First-principles data

- amorphous InGaZnO$_{4}$ with a low mass density of 5.24 g cm⁻³, O atom (neighbours Ga at 1.81 Å (which has 4 O), In at 2.06 Å (5 O), In at 2.11 Å (6 O); 2.13 Å from the defect) at an O vacancy (charge +2; the missing O was bonded to 1 In, 1 Ga and 1 Zn; nearest metals Ga at 2.4 Å, In at 2.5 Å, Zn at 2.6 Å, Ga at 2.8 Å and Zn at 3.3 Å): LAK with a full core hole on r²SCAN geometries (remark: such values missed their lab check; a learned potential made the glass) O K-edge XAS onset shift vs. the same atom in the defect-free structure 0.71 eV, O K-edge XAS centroid shift vs. the same atom in the defect-free structure -0.05 eV
- amorphous gallium zinc oxide with an atomic Ga:Zn ratio of 1:2, O atom (neighbours Ga at 1.87 Å (which has 4 O), Zn at 1.97 Å (4 O), Zn at 2.03 Å (4 O), Zn at 2.43 Å (5 O); 2.29 Å from the defect) at an O vacancy (charge +2; the missing O was bonded to 1 Ga and 2 Zn; nearest metals Zn at 2.0 Å, Ga at 2.0 Å, Zn at 2.2 Å, Ga at 3.2 Å and Zn at 3.2 Å): r²SCAN with a full core hole (remark: such values missed their lab check; a learned potential made the glass; includes a lasting rearrangement of the glass) O K-edge XAS onset shift vs. the same atom in the defect-free structure 0.07 eV, O K-edge XAS centroid shift vs. the same atom in the defect-free structure -0.74 eV